Simulation summary

Task: estimate the LAK on r2SCAN geometries result for a Zn atom (bonded to 4 O at 1.89 to 1.98 Å) in amorphous 2:2:1 indium-gallium-zinc oxide (sample 1, generated by quenching, no defect introduced) (remark: such values missed their lab check; a learned potential made the glass).
Answer: nuclear quadrupole coupling constant C_Q of ⁶⁷Zn 11.1 MHz

Task: estimate the rev-vdW-DF2 result for the reaction HCOOH* → HCO* + OH* on Ru(0001) precovered with 1.3 PhEt per nm² (1.59 nm² cell, PhEt: ethylbenzene).
Answer: breaking C-O bond distance at the TS 1.93 angstrom, imaginary frequency of the transition state (magnitude, rigid slab) 285 1/cm, total net Bader charge of the adsorbed species in the TS geometry -0.81 e and ΔE_ZPE‡ for the forward reaction -0.05 eV

Q: What does HSE06 on r2SCAN geometries give for an In atom (neighbours O at 2.16, 2.17, 2.20, 2.21, 2.28 and 2.29 Å; nearest metal Zn at 3.09 Å; 4.8 Å from the defect) at an O vacancy (charge +1; the missing O was bonded to 1 Ga and 2 Zn; nearest metals Ga at 1.8 Å, Zn at 2.0 Å, Zn at 2.8 Å, Zn at 3.0 Å and Zn at 3.3 Å) in amorphous 2:1:1 indium-gallium-zinc oxide (remark: a learned potential made the glass; this form is never the stable one in HSE06)?
A: The N_s↑ − N_s↓ in the atom's PAW sphere is 0.001 electrons, the p-orbital spin population in the atom's PAW sphere is 0.001 electrons and the net spin of d character in the atom's projector augmented-wave sphere is 0.001 electrons.

Q: What does r2SCAN give for wurtzite AlN with Ca on 25% of the cation sites and Ge on 25% of the cation sites (stress-free, one quasi-random Al24Ca12Ge12N48 cell) (remark: the same calculation in r2SCAN+rVV10 missed its lab check)?
A: The thickness coupling coefficient kt² is 6.2 %.

Task: estimate the transition-state theory on r2SCAN+rVV10 result for the reaction SiH2Cl2(g) → SiH2Cl* + Cl* (dissociative adsorption; SiH2Cl goes to the Ge atom and Cl to the Si atom) at the two atoms of one dimer (bare Si and bare Ge) on Si0.5Ge0.5(001)-(2×1) with H background coverage around the reaction site, fully strained to Si (−2.0%) (A = 2.36 nm² per surface cell) (remark: this method missed its lab check on barriers; a barrierless path may exist; one random arrangement of the alloy).
Answer: log10 of the rate constant in s⁻¹ from the adsorbed state at 800 °C 11.0 and log10 of the rate constant in s⁻¹ from the adsorbed state at 1000 °C 11.1

Q: What does PBE0-D3(BJ) give for the gas-phase reaction ScCl3(AsH3) → ScCl3 + AsH3?
A: The Sc-As internuclear distance to the outgoing ligand in the undissociated reactant is 2.804 angstrom, the summed Wiberg-Mayer bond order to the departing ligand is 0.44, the relaxed force constant of the dissociating bond is 57 N/m, the Q_Bader(L), L = leaving ligand, reactant geometry is 0.11 e and the electronic dissociation energy to unrelaxed fragments is 94 kJ mol⁻¹.

Q: What does ωB97M-V//ωB97X-D3(BJ) give for gaseous AuO (name: gold monoxide) (remark: not checked against measurements)?
A: The VIE is 9.79 eV and the adiabatic IP is 9.79 eV.

Q: What does r2SCAN-D4//PBE0-D3(BJ) give for the gas-phase reaction NbCl4(NCO) → NbCl4 + NCO (remark: not checked against measurements)?
A: The bond dissociation enthalpy at 298 K is 320.1 kJ mol⁻¹.

Q: What does RPBE//r2SCAN+rVV10 give for the etch step *Ga + *OH + HF(g) + HF(g) → *Ga-F + HF(g) + H2O(g) (HF turning OH into H2O, with a second HF as the proton's relay, with its F going to Ga) on amorphous InGaZnO4 with an OH coverage of 6.9 nm⁻² (surface area of 1.16 nm² per cell) (remark: not checked against measurements; a barrierless path may exist; a higher saddle may lie on the way; one patch of a glass that a learned potential made; the product is barely a minimum; the saddle covers only a later part of the step; the saddle covers only part of the step; the surface is metastable, as it has a lower form)?
A: The activation energy of the reverse reaction, measured from the adsorbed products is 0.07 eV.

Q: What does ωB97M-V/C-PCM//B3LYP-D4 give for the aqueous cleavage of the Si-C bond of Si(OH)3-CH2SiH3 (a cluster model of SiC or SiCO) by OH⁻ with N(CH3)4⁺ (3 extra explicit H2O, [preassociated etchant] = 1 M, associative mechanism) (remark: this method missed its lab check)?
A: The ΔG‡ at 25 °C (maximum rise in G from the reactants or any prior minimum) is 102.0 kJ mol⁻¹ and the log10 of the pseudo-first-order Eyring rate constant per bond in s⁻¹ at 25 °C and 1 mol/L preassociated etchant is -5.1.

Q: What does r2SCAN on r2SCAN+rVV10 geometries give for intact adsorbed tricarbonyl(2,3-dimethylbutadiene)ruthenium on clean (110) surface of RuAl (surface concentration Γ = 1.00 nm⁻²) (remark: at best metastable, as a reacted form is lower)?
A: The Φ (with adsorbate) is 4.24 eV.

Task: estimate the harmonic transition-state theory on RPBE//rev-vdW-DF2 result for CH3C(CH3)NC* dissociation to CH3C(CH2)NC* and H* on the Ni/Si-terminated NiSi(111) surface with 13.0 preadsorbed Si atoms per nm² (in-plane cell area 1.16 nm²) (remark: the surface itself rearranges).
Answer: log10 of the reverse rate constant in s⁻¹ at 300 °C, per site at unit coverages 3.3

Task: estimate the binary-encounter-Bethe (BEB) theory on Hartree-Fock orbitals with an ωB97M-V threshold result for gaseous Zr(SiH3)(OMe)3 (name: trimethoxo(silyl)zirconium) (remark: not checked against measurements; Hartree-Fock's electronic state may differ from DFT's).
Answer: total electron-impact ionization cross section Q_ion(10 eV) 0.427 Å², total electron-impact ionization cross section Q_ion(12 eV) 0.969 Å², total electron-impact ionization cross section Q_ion(15 eV) 3.21 Å², total electron-impact ionization cross section Q_ion(20 eV) 7.44 Å², total electron-impact ionization cross section Q_ion(30 eV) 14.1 Å² and total electron-impact ionization cross section Q_ion(50 eV) 19.7 Å²

Q: What does ωB97M-V//ωB97X-D3(BJ) give for TeO(OH)2 → Te(OH)2 + O (gas phase) (remark: not checked against measurements)?
A: The ΔE_diss(0 K) is 4.03 eV.

Q: What does PBEsol ΔSCF on r2SCAN+rVV10 geometries give for a surface Zr atom (bonded to 6 O; 1.4 Å below the adsorbate-free surface's top heavy atom) beside the adsorbed product of the step O-H* + O-Hf(C5H5)(NMe2)2* → (O)2Hf(C5H5)(NMe2)* + HNMe2 (earlier: HfCp(NMe2)3 binds at O-H and loses NMe2 as HNMe2) on hydroxylated m-ZrO2(-111) at a bridging OH coverage of 4.5 nm⁻² (surface concentration Γ = 0.75 nm⁻²) (remark: its lab check passed, but had no case like this; the product may have lower forms; less sure for a transition metal in a compound)?
A: The binding energy offset of the zirconium 3d5/2 photoemission peak from the substrate's own peak is 0.29 eV.

Q: What does PBEsol give for a 5-atom Mo cluster on monolayer h-BN (lowest form found, unreacted with the surface) (remark: the same calculation in r2SCAN+rVV10 missed its lab check)?
A: The energy gain per atom on clustering of isolated adatoms (positive if clustering is favourable) is 3.65 eV, the single-atom removal energy, referenced to an isolated adatom on the surface is 4.85 eV, the excess energy per atom relative to the bulk metal is 3.32 eV, the average binding energy per atom of the supported cluster, free-atom reference (positive = bound) is 3.80 eV and the fragmentation energy, N → 3 + 2 atoms, both fragments adsorbed is 4.94 eV.

Task: estimate the optB88-vdW//rev-vdW-DF2 result for the reaction SiHCH3* → SiCH3* + H* on Ni(111) (remark: not checked against measurements).
Answer: reaction energy E_rxn, non-interacting separate adsorbates -0.35 eV

Task: estimate the transition-state theory on rev-vdW-DF2//r2SCAN+rVV10 result for the reaction O-H* + GaMe3 → O-GaMe2* + CH4 (first ligand exchange) on α-cristobalite SiO2(101) surface with a single-silanol density of 4.9 nm⁻² (A = 1.63 nm² per surface cell) (remark: r2SCAN+rVV10 missed its lab check on barriers).
Answer: log10(rate/s⁻¹) per free site from the gas at 1 Torr, 100 °C 0.6, log10(rate/s⁻¹) per free site from the gas at 1 Torr, 200 °C 0.6, log10(rate/s⁻¹) per free site from the gas at 1 Torr, 300 °C 0.6, log10(rate/s⁻¹) per free site from the gas at 1 Torr, 400 °C 0.6, log10 of the rate constant in s⁻¹ from the adsorbed state at 100 °C 5.5 and log10 of the rate constant in s⁻¹ from the adsorbed state at 200 °C 7.1

Q: What does optB88-vdW//rev-vdW-DF2 give for SiHI2_ad → SiHI_ad + I_ad on TiSi2(021) (C49 phase, Si termination, axes b > c > a) (remark: not checked against measurements; the surface itself rearranges)?
A: The reaction energy E_rxn, non-interacting separate adsorbates is -0.54 eV.

Q: What does LC-ωPBE-D3(BJ)/SMD//B3LYP-D4 give for aqueous-phase rupture of the Ge–O linkage in Ge(OH)3-OGe(OH)3, a cluster mimicking GeO2, by a pair of HF molecules (3 extra explicit H2O, [preassociated etchant] = 1 M, associative mechanism) (remark: this method missed its lab check)?
A: The ΔG‡ at 25 °C (maximum rise in G from the reactants or any prior minimum) is 39.8 kJ mol⁻¹ and the log10 of the pseudo-first-order Eyring rate constant per bond in s⁻¹ at 25 °C and 1 mol/L preassociated etchant is 5.8.

Q: What does r2SCAN on r2SCAN+rVV10 geometries give for an O atom (in C4H10O3P; bonded to H and P; donating an H bond to O) of reacted BuPO3H2 (split into C4H10O3P (on Hf) and H (on O)) on surface-hydroxylated m-HfO2(-111) (2.3 OH_t and 2.3 OH_br per nm²) (surface concentration Γ = 0.76 nm⁻²) (remark: other products may be lower)?
A: The Q_Bader of O (ground state) is -1.48 e, the Bader atomic charge q(O) in the core-hole final state, hole charge counted is -0.85 e and the core-hole-induced increase in the adsorbate's Bader electron count (overestimates CT) is 0.17.

Task: estimate the r2SCAN+rVV10 result for the reaction SbH3(g) → SbH2* + H* (dissociative adsorption) at two neighbouring rebonded atoms at a step's foot (bare Si and bare Si) on clean Si(001)-2x1, rebonded SB-stepped (A = 4.73 nm² per surface cell) (remark: not checked against measurements; a structure isn't fully relaxed; the steps were kept buckled, though a level form with spins is lower in some methods).
Answer: overall reaction energy, from the separated reactants to the product -2.82 eV

Q: What does harmonic transition-state theory on optB88-vdW//rev-vdW-DF2 give for CH3C(CH2)N* decomposition to CH3CCH2* + N* on the N termination of ε-TaN(10-11) (remark: the same calculation in rev-vdW-DF2 missed its lab check on barriers)?
A: The log₁₀ of the forward rate constant k_f (s⁻¹) at 200 °C is -1.8, the log₁₀ of the forward rate constant k_f (s⁻¹) at 300 °C is 0.9, the log₁₀ of the forward rate constant k_f (s⁻¹) at 400 °C is 2.7 and the log10 of the reverse rate constant in s⁻¹ at 300 °C, per site at unit coverages is -1.5.

Q: What does B2GP-PLYP-D3(BJ)//ωB97X-D3(BJ) give for the gas-phase dissociative ionization e⁻ + SiMe3(NEt2) → SiMe3 + NEt2⁺ (rearranged) + 2 e⁻ (remark: not checked against measurements)?
A: The thermochemical threshold E_th(0 K) is 9.09 eV.

Q: What does rev-vdW-DF2//r2SCAN+rVV10 give for the reaction O-H* + MoO2Cl2 → O-MoO2Cl* + HCl at a full inhibitor layer of trimethoxy(propyl)silane (bound by Si(nPr)(OMe)3 + H* → SiC5H13O2* + CH4O; 1.8 per nm²) on TiN(111) with a full monolayer of O at the next-layer N lattice sites and 1/3 ML H bonded to O (A = 1.62 nm² per cell) (remark: not checked against measurements; from a constrained structure, not a true saddle; other bonds change too; the products lie above the transition state)?
A: The TS energy relative to separated reactants is -0.01 eV and the shift of the transition-state energy by the inhibitor, inhibited less uninhibited surface, each at its best site is 0.18 eV.

Q: What does ωB97M-V//ωB97X-D3(BJ) give for the gas-phase ligand exchange Ni(CH2CHCH2)Cp + Zn(C2H5)2 → Ni(C2H5)Cp + Zn(CH2CHCH2)(C2H5) (remark: not checked against measurements; the saddle lies below the separated products)?
A: The H(TS) − H(separated reactants) at 298 K on the singlet (S = 0) surface is 8.3 kJ mol⁻¹.

Task: estimate the B3LYP-D4/C-PCM result for the first transition state in the aqueous cleavage of the Si-O bond of Si(NH2)(OH)2-OSiH3 (a cluster model of silicon oxynitride) by acid hydrolysis with H3O⁺ (3 further explicit waters, etchant at 1 mol/L, associative path; at this point: Si-O forms).
Answer: d(Si–O) for the bond to the leaving group 1.623 angstrom, magnitude of the imaginary vibrational frequency 135 1/cm, length of the forming Si–O bond 2.336 angstrom and angle between the forming bond and the leaving-group bond 83 deg

Task: estimate the scalar-relativistic CCSD(T) result for the Fe + Ru system (two neutral atoms in free space) (lowest-energy state found, with respect to the isolated atoms) (remark: not checked against measurements).
Answer: V(r = 0.7 Å) 535.3 eV, V(r = 0.8 Å) 299.1 eV, V(r = 0.9 Å) 173.5 eV, V(r = 1.1 Å) 60.02 eV, V(r = 1.3 Å) 18.83 eV and V(r = 1.4 Å) 9.864 eV

Q: What does RPBE ΔSCF on r2SCAN+rVV10 geometries give for an N atom (in C10H28N5Ta; bonded to 2 C and Ta; N-C 1.32 to 1.47 Å, N-Ta 2.23 Å) of reacted Ta(NMe2)5 (split into C10H28N5Ta (on Ir and O) and 2 × H (on Ir)) on Ir(111) slab with a p(2×2) array of O adatoms in threefold fcc positions (¼ monolayer) (surface concentration Γ = 0.98 nm⁻²) (remark: not checked against measurements; other products may be lower)?
A: The ΔE_B(N 1s) relative to the site-averaged E_B of N bound to 2 C and Ta in PDMAT vapor, after adding the adsorbate-free surface's work function is 0.20 eV.

Q: What does transition-state theory on optB88-vdW//r2SCAN+rVV10 give for tricarbonyl(cycloheptatriene)molybdenum adsorbed on a full inhibitor layer of butanal (bound by butanal → C4H8O*; 0.9 per nm²) on amorphous Si3N4 film surface with NH2 and NH site densities of 4.3 and 4.3 nm⁻², respectively (A = 1.16 nm² per cell) (remark: not checked against measurements; one patch of a glass that a learned potential made; the slab has a lower form; with estimated vibrations)?
A: The Arrhenius activation energy of molecular desorption at 250 °C is 0.98 eV, the log10 of the rate coefficient for molecular desorption in s⁻¹ at 150 °C is 6.2, the log10 of the rate coefficient for molecular desorption in s⁻¹ at 250 °C is 8.5 and the log10 of the rate coefficient for molecular desorption in s⁻¹ at 350 °C is 10.0.

Task: estimate the transition-state theory on CCSD(T)//PBE0-D3(BJ) result for the gas-phase reaction Zr(MeCp)2Me(OMe) + NH3 → Zr(MeCp)2(NH2)(OMe) + CH4 (remark: not checked against measurements; the barrier from the reactants' complex may be much higher).
Answer: log10 of the reaction frequency per molecule (s⁻¹) in 100 Pa of co-reactant at 200 °C -8.5, log10 of the reaction frequency per molecule (s⁻¹) in 100 Pa of co-reactant at 300 °C -6.6 and log10 of the reaction frequency per molecule (s⁻¹) in 100 Pa of co-reactant at 400 °C -5.3

Q: What does PBE0-D3(BJ)//ωB97X-D3(BJ) give for the gas-phase dissociative ionization e⁻ + SiH3(SiMe3) → SiH2(SiMe3) + H⁺ + 2 e⁻ (remark: not checked against measurements)?
A: The thermochemical threshold E_th(0 K) is 17.20 eV.